DFT results

r2SCAN+rVV10 gives the band of the rock of CH3 bonded to N (mixed with the antisymmetric N-C stretch of CH3 bonded to N; the lower in wavenumber of 2 such; 9 modes per cell) at the reacting site after the step Hf-O-H* + Zr(NMe2)4 → Hf-O-Zr(NMe2)3* + HNMe2 (earlier: HfCl4 binds at O-H and loses Cl as HCl, then H2O replaces the grafted group's Cl with OH, releasing HCl (three times)) on OH-terminated α-cristobalite SiO₂(101) with 4.9 single Si-OH groups per nm² (cell covering 1.6 square nanometres) (remark: such values missed their lab check in r2SCAN+rVV10; the product may have lower forms) a harmonic vibrational frequency (intensity-weighted average) of 1093 cm⁻¹ and an ω_harm (D in place of H) of 835 cm⁻¹.

PBEsol gives the band of the antisymmetric N-H stretch of hydrogen-bonded NH2 bonded to Ru and Si (one mode per cell) at the reacting site after the step Ru(chd)(CO)3 → Ru(chd)(CO)2* + CO (chd = 1,3-cyclohexadiene) on β-Si₃N₄(0001) surface terminated with 6.0 NH₂ and 6.0 NH per nm² (cell covering 1.5 square nanometres) (remark: such values missed their lab check in r2SCAN+rVV10; the product may have lower forms) a harmonic frequency of 3364 cm⁻¹.

r2SCAN+rVV10 predicts that the band of the C-C stretch of CH2 bonded to C and Si (mixed with the rock of CH3 bonded to C; wag of CH2 bonded to C and Si; the higher in wavenumber of 2 such; one mode per cell) at the reacting site after the step O-H* + Si(nPr)Cl3 → O-Si(nPr)Cl2* + HCl on hydroxylated monoclinic HfO2(-111), with 2.3 terminal OH and 2.3 bridging OH per nm² (1.3 nm² cell) (remark: such values missed their lab check in r2SCAN+rVV10; the product may have lower forms) has a harmonic frequency of 1080 cm⁻¹.

PBEsol gives the band of the scissor of BH2 bonded to Si and Sn (one mode per cell) at the reacting site after the step BH3(g) → BH2* + H* (at the two atoms of one dimer (bare Si and bare Sn)) on clean 2×1-reconstructed Si(001) surface (cell covering 2.4 square nanometres) (remark: the product may have lower forms) a harmonic frequency of 1002 cm⁻¹.